With PBE0-D3(BJ)//ωB97X-D3(BJ), we obtain for gaseous Co(CO)2(NO)(NCMe) (name: (acetonitrile)dicarbonyl(nitrosyl)cobalt) (remark: not checked against measurements; the ion is at best metastable) an EA_adiab of 0.34 eV and a first VDE of the corresponding monoanion of 0.96 eV.

Calculations on gaseous SiHMeCl2 (name: dichloro(methyl)silane) with B2GP-PLYP-D3(BJ)//ωB97X-D3(BJ) (remark: the ion is at best metastable) yield an EA_adiab of 0.00 eV.